Simulation summary

Within DFT (r2SCAN), tetragonal lithium nitride (Li₅N₂) in I4₁/amd, No. 141 is found to have a total magnetic moment per atom of 0.1 μ_B/atom.
monoclinic SrPbScOsO₆ in Cm, No. 8 was studied in DFT (r2SCAN), where its total magnetic moment per atom equals 0.0 μ_B/atom.
Within r²SCAN+U+rVV10, rhombohedral thallium manganese bromide (Tl₂Mn₃Br₈) in R3̄m, No. 166 is found to have a total magnetic moment per atom of 0.0 μ_B/atom.
orthorhombic rubidium tantalum selenide (RbTaSe₃) in Cmc2₁, No. 36 was studied in HSEsol, where its total magnetic moment per atom equals 0.0 μ_B/atom.
triclinic Ca₇Zr₃Sb₂O₁₈ in P1, No. 1 was studied in DFT (r2SCAN), where its total magnetic moment per atom equals 0.0 μ_B/atom.
tetragonal strontium calcium vanadium oxide (SrCaVO₄) in I4mm, No. 107 was studied in r²SCAN+U, where its total magnetic moment per atom equals 0.0 μ_B/atom.
Within DFT (r2SCAN), cubic indium oxide fluoride (InOF) in F4̄3m, No. 216 is found to have a total magnetic moment per atom of 0.0 μ_B/atom.
Within DFT (r2SCAN), LaEuON in P4/mmm is found to have a total magnetic moment per atom of 1.7 μ_B/atom.